## bare amorphous HfO2 surface, tetrakis(tert-butoxo)hafnium adsorbed, supercell area of 1.19 nm²
rev-vdW-DF2//r²SCAN+rVV10 results
remark: this method missed its lab check on desorption; crowded by its periodic images; one patch of a glass that a learned potential made
molecular E_ads, negative for exothermic adsorption: -2.98 eV